Calculated properties

| Compound | Space group | Functional | Result |
|---|---|---|---|
| full-Heusler MnCo2Al | - | OFR2 | DOS within ~0.2 eV of EF 0.500 states/eV per atom; average Fermi velocity 1.784 10⁵ m/s; DOS spin polarization near EF 81.36 %; largest atomic spin magnetic moment 2.672 Bohr magnetons |
| Na2CuNbS4 | I-42m | DFT-r2SCAN | lowest Γ-point phonon frequency excluding acoustic modes (imaginary reported as negative) 68.76 cm⁻¹ |